Simulation summary

Within r2SCAN with half a core hole, an O atom (neighbours Ga at 1.91 Å (which has 4 O), Ga at 1.91 Å (4 O), Ga at 1.99 Å (5 O), Ga at 2.23 Å (5 O)) in amorphous Ga2O3 (defect-free, quenched sample 3, 1 eV broadening, energy scale calibrated to ZnO's measured peak) (remark: such values missed their lab check; a learned potential made the glass) is found to have an O K-edge XANES onset energy at σ = 0.25 Mb of 533.21 eV, an E_centroid (O K-edge XAS, 528–548 eV) of 539.37 eV, a photon energy of the 1st of 3 absorption maxima at the oxygen K edge of 534.9 eV, an E_peak (O K-edge XAS, 2nd of 3 peaks) of 538.1 eV and an O K-edge photoabsorption peak location (no. 3 of 3) of 543.5 eV.
Within r2SCAN with half a core hole, an O atom (neighbours Ga at 2.03 Å (which has 5 O), In at 2.03 Å (4 O), In at 2.14 Å (5 O), In at 2.39 Å (7 O); 2.75 Å from the defect) at an O vacancy (charge +2; the missing O was bonded to 3 In and 1 Zn; nearest metals In at 2.4 Å, Zn at 2.5 Å, In at 2.6 Å, In at 2.6 Å and In at 3.4 Å) in a-InGaZnO (In:Ga:Zn = 2:1:1) (1 eV broadening, energy scale calibrated to ZnO's measured peak) (remark: such values missed their lab check; a learned potential made the glass) is found to have an O K-edge XANES onset energy at σ = 0.25 Mb of 531.02 eV, an E_centroid (O K-edge XAS, 528–548 eV) of 538.93 eV, a photon energy of the 1st of 4 absorption maxima at the oxygen K edge of 532.5 eV, an E_peak (O K-edge XAS, 2nd of 4 peaks) of 535.0 eV, an O K-edge photoabsorption peak location (no. 3 of 4) of 540.3 eV and an oxygen K-edge absorption peak energy (4th of 4 peaks) of 547.5 eV.
A hydroxyl's O at interstitial H (charge +1) in a-InGaZnO (In:Ga:Zn = 4:2:3) was studied in r2SCAN with half a core hole (remark: such values missed their lab check; a learned potential made the glass; some sites aren't minima in HSE06; some sites include a lasting rearrangement of the glass), where its mean O K-edge absorption onset over 16 sites (cross-section threshold 0.25 Mb, 1 eV broadening, calibrated to the measured ZnO peak) equals 533.40 eV, its lowest O K-edge XAS onset energy among 16 sites (at a cross section of 0.25 Mb, broadened by 1 eV, aligned to the experimental ZnO peak) equals 532.40 eV, its photon energy at which the O K-edge absorption cross-section rises to 0.25 Mb (highest of 16 sites, 1 eV broadening, calibrated on the experimental ZnO peak) equals 534.09 eV, its O K-edge onset std. dev. (1σ, 16 sites) equals 0.42 eV, its ⟨E_onset⟩ of O K-edge XAS over the 3 sites bound to 2 In and 1 Zn (σ = 0.25 Mb, 1 eV smearing, energy scale set by the measured ZnO peak) equals 533.09 eV and its ⟨E_onset⟩ of O K-edge XAS over the 6 sites bound to 1 In and 2 Zn (σ = 0.25 Mb, 1 eV smearing, energy scale set by the measured ZnO peak) equals 533.50 eV.
An O atom (neighbours Ga at 1.84 Å (which has 4 O), Zn at 1.94 Å (4 O), In at 2.14 Å (5 O)) in amorphous InGaZnO4 of low density (4.75 g/cm³) (defect-free, quenched sample 1, 1 eV broadening, energy scale calibrated to ZnO's measured peak) was studied in LAK with a full core hole on r2SCAN geometries (remark: such values missed their lab check; a learned potential made the glass), where its O K-edge XANES onset energy at σ = 0.25 Mb equals 531.53 eV, its E_centroid (O K-edge XAS, 528–548 eV) equals 538.56 eV, its photon energy of the 1st of 4 absorption maxima at the oxygen K edge equals 533.2 eV, its E_peak (O K-edge XAS, 2nd of 4 peaks) equals 535.8 eV, its O K-edge photoabsorption peak location (no. 3 of 4) equals 543.4 eV and its oxygen K-edge absorption peak energy (4th of 4 peaks) equals 546.2 eV.